Q: What does RPBE ΔSCF on r2SCAN+rVV10 geometries give for a Si atom (in SiH; bonded to H, and to 3 Ir of the surface; one of 2 alike) of reacted Si2H6 (split into H2Si2 (on Ir) and 4 × H (on Ir)) on clean Ir(111) (coverage 0.98 per nm²) (remark: not checked against measurements; other products may be lower)?
A: The Si 2p3/2 core-level shift relative to Si bonded to 3 H and one Si in gas-phase Si₂H₆ after adding the work function of the adsorbate-free surface is -1.38 eV.

Q: What does r2SCAN ΔSCF on r2SCAN+rVV10 geometries give for a Si atom (bonded to N and 3 C) of intact adsorbed SiMe3(NMe2) on bare monoclinic HfO2(-111) (coverage 0.76 per nm²) (remark: not checked against measurements)?
A: The Si 2p3/2 core-level shift (CLS) referenced to Si with one N and 3 C neighbors in the free SiMe3(NMe2) molecule is 0.38 eV, the initial-state part of the Si 2p3/2 shift (relative to Si bonded to N and 3 C in gaseous SiMe3(NMe2)) is 1.41 eV and the final-state (screening) part of the Si 2p3/2 shift (relative to Si bonded to N and 3 C in gaseous SiMe3(NMe2)) is -1.03 eV.

Q: What does PBEsol ΔSCF on r2SCAN+rVV10 geometries give for a Si atom (in C3H9Si; bonded to 3 C, and to O of the surface) of the adsorbed product of the step O-H* + SiMe3Cl → O-SiMe3* + HCl on amorphous SiO2 with 4.1 OH per nm² (coverage 0.69 per nm²) (remark: not checked against measurements; one small patch, and a learned potential made the glass; the surface is metastable, as it has a lower form; the product may have lower forms)?
A: The Si 2p3/2 BE shift referenced to Si attached to 3 C and one Cl in chlorotrimethylsilane vapor is -0.37 eV.

Q: What does RPBE ΔSCF on r2SCAN+rVV10 geometries give for a Si atom (bonded to H and 3 C) of intact adsorbed SiHMe3 on bare Ru(0001) (coverage 0.99 per nm²) (remark: not checked against measurements; at best metastable, as a reacted form is lower)?
A: The core-level Si 2p3/2 binding-energy shift (relative to Si bonded to H and 3 C in gaseous SiHMe3, after adding the adsorbate-free surface's work function) is -0.90 eV.

Task: estimate the PBEsol ΔSCF on r2SCAN+rVV10 geometries result for a Si atom (bonded to 3 Cl and Si) of intact adsorbed Si2Cl6 on hydroxylated α-Al₂O₃(0001) termination with 15.3 μ-OH/nm² (coverage 0.73 per nm²) (remark: not checked against measurements; partly dissociated, with a bond stretched by over 18%; a bond of the surface opens).
Answer: Si 2p3/2 binding energy shift relative to Si bonded to 3 Cl and Si in gas-phase Si₂Cl₆ -2.71 eV

Q: What does r2SCAN ΔSCF on r2SCAN+rVV10 geometries give for a Si atom (in Cl2Si; bonded to 2 Cl, and to 3 Rh of the surface) of reacted SiH2Cl2 (split into Cl2Si (on Rh) and 2 × H (on Rh)) on clean Rh(111) (coverage 1.01 per nm²) (remark: not checked against measurements; other products may be lower)?
A: The chemical shift of the silicon 2p3/2 binding energy relative to Si with 2 H and 2 Cl neighbours in SiH₂Cl₂ vapour, with the surface's pre-adsorption work function added is -3.29 eV, the silicon 2p3/2 binding-energy shift due to initial-state effects, relative to Si bonded to 2 H and 2 Cl in an isolated SiH₂Cl₂ molecule, aligned to vacuum by adding the adsorbate-free slab's work function is 0.20 eV and the final-state (screening) part of the Si 2p3/2 shift (relative to Si bonded to 2 H and 2 Cl in gaseous SiH2Cl2, after adding the adsorbate-free surface's work function) is -3.49 eV.

Q: What does PBEsol ΔSCF on r2SCAN+rVV10 geometries give for a Si atom (in H7NSi3; bonded to 2 H and N, and to Ni of the surface) of reacted trisilylamine (split into H7NSi3 (on Al and Ni) and 2 × H (on Ni)) on bare NiAl(110) (coverage 1.08 per nm²) (remark: not checked against measurements; other products may be lower)?
A: The shift in Si 2p3/2 binding energy from that of Si bonded to 3 H and N in SiH₃(NSi₂H₆) vapor, after adding the surface's pre-adsorption work function is -2.00 eV.

Q: What does r2SCAN ΔSCF on r2SCAN+rVV10 geometries give for a Si atom (in C5H13O2Si; bonded to 2 O and C, and to Si of the surface) of the adsorbed product of the step Si-H* + Si(nPr)(OMe)3 → Si-Si(nPr)(OMe)2* + MeOH on Si(100)-(2×1) with the dangling bond of every dimer atom saturated by one H (coverage 0.85 per nm²) (remark: not checked against measurements; the product may have lower forms)?
A: The core-level Si 2p3/2 binding-energy shift (relative to Si bonded to 3 O and C in gaseous Si(nPr)(OMe)3) is -1.62 eV, the initial-state part of the Si 2p3/2 shift (relative to Si bonded to 3 O and C in gaseous Si(nPr)(OMe)3) is 0.44 eV and the final-state (screening) part of the Si 2p3/2 shift (relative to Si bonded to 3 O and C in gaseous Si(nPr)(OMe)3) is -2.06 eV.

Task: estimate the r2SCAN ΔSCF on r2SCAN+rVV10 geometries result for a Si atom (bonded to 2 H and 2 N, and to 2 Ru of the surface) of intact adsorbed SiH2(NMe2)2 on clean (110)-oriented RuAl surface (coverage 1.00 per nm²) (remark: not checked against measurements; at best metastable, as a reacted form is lower).
Answer: core-level Si 2p3/2 binding-energy shift (relative to Si bonded to 2 H and 2 N in gaseous SiH2(NMe2)2, after adding the adsorbate-free surface's work function) -1.60 eV, initial-state part of the Si 2p3/2 shift (relative to Si bonded to 2 H and 2 N in gaseous SiH2(NMe2)2, after adding the adsorbate-free surface's work function) 1.09 eV and final-state (screening) part of the Si 2p3/2 shift (relative to Si bonded to 2 H and 2 N in gaseous SiH2(NMe2)2, after adding the adsorbate-free surface's work function) -2.69 eV

Task: estimate the RPBE ΔSCF on r2SCAN+rVV10 geometries result for a Si atom (bonded to C and 3 Cl) of intact adsorbed Si(nPr)Cl3 on bare Mo(110) (coverage 0.89 per nm²) (remark: not checked against measurements; at best metastable, as a reacted form is lower).
Answer: core-level Si 2p3/2 binding-energy shift (relative to Si bonded to C and 3 Cl in gaseous Si(nPr)Cl3, after adding the adsorbate-free surface's work function) -1.55 eV

Task: estimate the r2SCAN ΔSCF on r2SCAN+rVV10 geometries result for a Si atom (bonded to H and 3 Cl, and to N of the surface) of intact adsorbed SiHCl3 on clean (100)-oriented TiN surface (coverage 0.86 per nm²) (remark: not checked against measurements; at best metastable, as a reacted form is lower).
Answer: Si 2p3/2 XPS chemical shift with respect to Si bound to H and 3 Cl in gas-phase SiHCl₃, aligned to the vacuum level by adding the adsorbate-free surface's work function -4.90 eV, initial-state part of the Si 2p3/2 shift (relative to Si bonded to H and 3 Cl in gaseous SiHCl3, after adding the adsorbate-free surface's work function) -1.09 eV and final-state (screening) part of the Si 2p3/2 shift (relative to Si bonded to H and 3 Cl in gaseous SiHCl3, after adding the adsorbate-free surface's work function) -3.81 eV

Q: What does PBEsol ΔSCF on r2SCAN+rVV10 geometries give for a Si atom (in C4H12NSi; bonded to 2 H and N, and to O of the surface) of the adsorbed product of the step O-H* + SiH2(NEt2)2 → O-SiH2(NEt2)* + HNEt2 on ZrO₂(1̄11) (monoclinic, hydroxylated, bridging OH at 4.5 nm⁻²) (coverage 0.75 per nm²) (remark: not checked against measurements; the product may have lower forms)?
A: The core-level Si 2p3/2 binding-energy shift (relative to Si bonded to 2 H and 2 N in gaseous SiH2(NEt2)2) is -0.06 eV.